Formula	Space group	Theory	Remark	Result
SnHfS₂Se₂	Pm	PBE+D3(BJ)	doubtful	shear modulus (Hill average) 19.16 GPa; Young's modulus (Hill average) 48.23 GPa; Poisson's ratio (Hill average) 0.259
V2Al5	P4/mbm	PET-MAD-S 1.6 (machine-learned potential)	-	shear modulus (Hill average) 73.89 GPa; Young's modulus (Hill average) 184.4 GPa; elastic constant C11 239.5 GPa; elastic constant C12 75.22 GPa; elastic constant C13 37.92 GPa; elastic constant C33 316.9 GPa
Zn₂Cd₃S₃Se₂	R3m	PET-OMAD-S (machine-learned potential)	-	shear modulus (Hill average) 20.58 GPa; Young's modulus (Hill average) 55.45 GPa; elastic constant C11 92.80 GPa; elastic constant C12 45.52 GPa; elastic constant C13 41.05 GPa; elastic constant C33 105.3 GPa
BiCdO₂Cl	P2₁/m	PBE+D3(BJ)	-	shear modulus (Hill average) 18.71 GPa; Young's modulus (Hill average) 49.48 GPa; Poisson's ratio (Hill average) 0.322
HgZn₃Cd₈S₂Se₁₀	P1	PET-OMat-S+D3(BJ) (machine-learned potential)	-	shear modulus (Hill average) 16.47 GPa; Young's modulus (Hill average) 44.80 GPa; highest zone-centre vibration of the computed cell 282.5 cm⁻¹; energy of mixing from Cd4Hg2SSe5 and Cd4Zn2SSe5 in the Cm structure -0.330 meV/atom; Poisson's ratio (Hill average) 0.360; longitudinal speed of sound in a polycrystal 3.670 km/s
La₂SrO₄	Cmcm	PBE	-	shear modulus (Hill average) 23.05 GPa; Young's modulus (Hill average) 63.73 GPa; Poisson's ratio (Hill average) 0.383; longitudinal speed of sound in a polycrystal 4.585 km/s; transverse speed of sound in a polycrystal 2.000 km/s; elastic Debye temperature 258.1 K
InSc₂Y₉N₁₂	C2/m	PET-OMAD-S (machine-learned potential)	-	shear modulus (Hill average) 115.8 GPa; Young's modulus (Hill average) 282.9 GPa; highest zone-centre vibration of the computed cell 580.1 cm⁻¹; energy of mixing from Y3ScN4 and Y3InN4 in the R-3m structure 5.442 meV/atom; Poisson's ratio (Hill average) 0.221; longitudinal speed of sound in a polycrystal 7.364 km/s
Cd₅ZnS₂Se₄	R3	Stillinger-Weber (force field)	-	shear modulus (Hill average) 33.97 GPa; Young's modulus (Hill average) 85.33 GPa; elastic constant C11 103.0 GPa; elastic constant C12 35.69 GPa; elastic constant C13 33.53 GPa; elastic constant C33 113.5 GPa
SnGe2SiO8	Pmmm	rigid-ion Morse (force field)	-	shear modulus (Hill average) 134.8 GPa; Young's modulus (Hill average) 346.5 GPa; highest zone-centre vibration of the computed cell 988.9 cm⁻¹; Poisson's ratio (Hill average) 0.285; longitudinal speed of sound in a polycrystal 8.687 km/s; transverse speed of sound in a polycrystal 4.764 km/s
Ni₂AsI	P6̄m2	PET-OMat-S (machine-learned potential)	-	shear modulus (Hill average) 17.14 GPa; Young's modulus (Hill average) 47.96 GPa; elastic constant C11 126.4 GPa; elastic constant C12 68.92 GPa; elastic constant C13 58.64 GPa; elastic constant C33 95.46 GPa
Zn₂CdMgO₄	Amm2	MACE-MPA-0 (machine-learned potential)	-	shear modulus (Hill average) 26.77 GPa; Young's modulus (Hill average) 73.50 GPa; highest zone-centre vibration of the computed cell 548.8 cm⁻¹; energy of mixing from MgZnO2 and CdZnO2 in the Cmmm structure 16.45 meV/atom; Poisson's ratio (Hill average) 0.373; longitudinal speed of sound in a polycrystal 5.197 km/s
InScGa₂O₆	R3	MACE-MPA-0+D3(BJ) (machine-learned potential)	-	shear modulus (Hill average) 75.21 GPa; Young's modulus (Hill average) 198.6 GPa; highest zone-centre vibration of the computed cell 644.1 cm⁻¹; energy of mixing from GaInO3 and GaScO3 in the R-3 structure 5.603 meV/atom; Poisson's ratio (Hill average) 0.320; longitudinal speed of sound in a polycrystal 6.926 km/s
Ni₂Pt₃CoFe₂	Fmm2	EAM (force field)	-	shear modulus (Hill average) 48.27 GPa; Young's modulus (Hill average) 134.7 GPa; highest zone-centre vibration of the computed cell 284.5 cm⁻¹; energy of mixing from FePt2Ni and FeCo2Ni in the Pmm2 structure -38.27 meV/atom
cubic InN	-	GFN1-xTB (tight binding)	-	shear modulus (Hill average) 30.68 GPa; Young's modulus (Hill average) 81.30 GPa; elastic constant C11 110.5 GPa; elastic constant C12 61.04 GPa; elastic constant C44 35.45 GPa; Poisson's ratio (Hill average) 0.325
Ga5P3NAs	Cm	PET-MAD-S 1.6 (machine-learned potential)	-	shear modulus (Hill average) 55.86 GPa; Young's modulus (Hill average) 138.2 GPa; highest zone-centre vibration of the computed cell 552.1 cm⁻¹; energy of mixing from Ga5P4As and Ga5N4As in the Cm structure 74.12 meV/atom; Poisson's ratio (Hill average) 0.237; Vickers hardness (empirical estimate) 8.434 GPa
Ni7Si4	P-6m2	MACE-MPA-0 (machine-learned potential)	-	shear modulus (Hill average) 60.62 GPa; Young's modulus (Hill average) 163.5 GPa; elastic constant C11 298.3 GPa; elastic constant C12 197.8 GPa; elastic constant C13 89.20 GPa; elastic constant C33 287.3 GPa